First-principles data

Q: What does harmonic transition-state theory on rev-vdW-DF2 give for the reaction RhF6* → RhF5* + F* on Si-terminated MnP-type RhSi(011) (axes b < a < c) precovered with 7.6 Cl per nm² (1.58 nm² cell) (remark: this method missed its lab check on clean surfaces' barriers; the layer rearranges into a higher form than its reference, and a lower one may exist; an adsorbed state may be short-lived; it may split as it lands; may be too fast, as any rise to the separated fragments isn't counted)?
A: The log10 of the forward rate constant in s⁻¹ (200 °C) is 10.2, the log10 of the forward rate constant in s⁻¹ (300 °C) is 10.6 and the log10 of the forward rate constant in s⁻¹ (400 °C) is 11.0.